According to PBE+D3(BJ), a free-standing 2D crystal of TaSe2 (tantalum diselenide) (bilayer, 180° twist, Se above a hollow site) has an E_vac − E_F of 5.40 eV. According to vdW-DF-cx, a free-standing 2D crystal of TiS2 (titanium disulfide) has an E_vac − E_F of 5.81 eV. At the r2SCAN level, a free-standing 2D crystal of NbS2 (niobium disulfide) (bilayer, 180° twist, S on top of S) shows an E_vac − E_F of 6.22 eV. According to LDA, a free-standing 2D crystal of TaSTe (bilayer, parallel stacking, S over S) (remark: doubtful) has an E_vac − E_F of 4.35 eV. At the PBE+D3(BJ) level, a free-standing 2D crystal of NiPtSe2 (bilayer, 180° twist, Se on top of Se) (remark: doubtful) shows an E_vac − E_F of 5.09 eV. According to LDA, a sheet of VSSe (two layers, turned 180°, Se over Se) (remark: doubtful) has an E_vac − E_F of 5.73 eV. According to LDA, a free-standing 2D crystal of TiSSe (remark: doubtful) has an E_vac − E_F of 5.70 eV. At the PBE+D3(BJ) level, a free-standing 2D crystal of Zn2AsBr (parallel-stacked bilayer, Br on top of As) (remark: doubtful) shows an E_vac − E_F of 4.18 eV. At the PBE+D3(BJ) level, a free-standing 2D crystal of Pt2STe (two monolayers stacked with a 180° twist, sulfur above tellurium) (remark: doubtful) shows an E_vac − E_F of 4.55 eV. According to r²SCAN+rVV10, a free-standing 2D crystal of C (carbon) (remark: doubtful) has an E_vac − E_F of 4.27 eV. At the LDA level, a free-standing 2D crystal of CoCl2 (cobalt chloride) shows an E_vac − E_F of 6.24 eV. According to LDA, a free-standing 2D crystal of NbSe2 (niobium diselenide) (two monolayers stacked with a 180° twist, selenium above niobium) has an E_vac − E_F of 5.80 eV. At the PBE level, a free-standing 2D crystal of HfSeTe (two monolayers stacked with a 180° twist, tellurium above hafnium) (remark: doubtful) shows an E_vac − E_F of 4.85 eV. At the LDA level, a free-standing 2D crystal of GeBiSbTe4 (parallel-stacked bilayer, Te on top of Ge) (remark: doubtful) shows an E_vac − E_F of 5.41 eV. According to rev-vdW-DF2, a free-standing 2D crystal of GeSc2Se2Te2 (parallel-stacked bilayer, Se on top of Ge) (remark: doubtful) has an E_vac − E_F of 5.41 eV. According to r²SCAN+D3(BJ), a free-standing 2D crystal of Al2CuS4 (bilayer, 180° twist, S on top of S) (remark: doubtful) has an E_vac − E_F of 6.85 eV. According to optB88-vdW, a free-standing 2D crystal of AlInO3 (bilayer, one layer rotated by 180°, O over deeper-lying O) (remark: doubtful) has an E_vac − E_F of 8.24 eV. According to LDA, a free-standing 2D crystal of VTe2 (vanadium ditelluride) (bilayer, 0° twist, Te at the hollow site) has an E_vac − E_F of 5.27 eV. At the PBE level, a sheet of HfSTe shows an E_vac − E_F of 4.72 eV. According to LDA, a free-standing 2D crystal of TiSe2 (titanium diselenide) has an E_vac − E_F of 5.53 eV. At the optB88-vdW level, a free-standing 2D crystal of Tl2PbGeTe2 (two monolayers stacked with a 180° twist, tellurium above thallium) shows an E_vac − E_F of 5.19 eV. According to PBE+D3(BJ), a free-standing 2D crystal of NbNI (bilayer, parallel stacking, I over I) has an E_vac − E_F of 3.65 eV. At the LDA level, a free-standing 2D crystal of InYCl2 (remark: doubtful) shows an E_vac − E_F of 4.84 eV. According to r²SCAN+rVV10, a free-standing 2D crystal of CoO2 (cobalt dioxide) (bilayer, parallel stacking, O over O) has an E_vac − E_F of 8.10 eV.